DFT results

HSE06 run on In2Ga3Sb5 (I-4m2), (100) surface plane, t_film = 6.7 Å finished: valence band maximum below the vacuum level = 4.9 eV
PBEsol run on AuSnSbTe3 (P21/m), (010) surface, 8.6 Å film finished: valence band maximum below the vacuum level = 4.7 eV
PBEsol run on GaBNP (P3m1), (11-20) surface, 6.4 Å film finished: valence band maximum below the vacuum level = 5.3 eV
PBEsol run on HgZnS2 (R3m), (11-20) surface plane, t_film = 5.9 Å finished: valence band maximum below the vacuum level = 5.8 eV
BEEF-vdW run on TiGeTe4 (Cmc21), freestanding sheet, number of layers: 1 finished: valence band maximum below the vacuum level = 4.8 eV
r2SCAN run on Hf3PtS8 (P2/m), freestanding sheet, 2 monolayers finished: valence band maximum below the vacuum level = 6.5 eV
mBEEF run on Rb2HgGeSe4 (I-4), (100) surface, 15.5 Å film finished: valence band maximum below the vacuum level = 5.6 eV
TM run on RbMgSb (P4/nmm), (100) surface plane, t_film = 12.1 Å finished: valence band maximum below the vacuum level = 3.5 eV
PBEsol+D3(BJ) run on Mg2HgZnS4 (P3m1), (11-20) surface plane, t_film = 9.9 Å finished: valence band maximum below the vacuum level = 5.8 eV
r2SCAN+SOC run on CaZrP2 (R3m), (11-20) surface plane, t_film = 7.6 Å finished: valence band maximum below the vacuum level = 3.9 eV
r2SCAN+D3(BJ)-ATM run on BaAgBi (P4/nmm), (100) surface plane, t_film = 10.0 Å finished: valence band maximum below the vacuum level = 3.1 eV
r2SCAN run on ScAgSe2 (P212121), (001) surface plane, t_film = 13.1 Å finished: valence band maximum below the vacuum level = 6.1 eV
r2SCAN+D4 run on In3Ga2P2Sb3 (R3m), (11-20) surface, 8.6 Å film finished: valence band maximum below the vacuum level = 5.0 eV
r2SCAN run on Rb2AuCl (R-3m), (10-10) surface, 6.8 Å film finished: valence band maximum below the vacuum level = 4.3 eV
PBEsol run on Ca2CdAs2 (Cmc21), (010) surface plane, t_film = 16.2 Å finished: valence band maximum below the vacuum level = 3.3 eV
PBEsol+D3(BJ) run on Al4PAs2Sb (I-42m), (100) surface, 11.5 Å film finished: valence band maximum below the vacuum level = 5.1 eV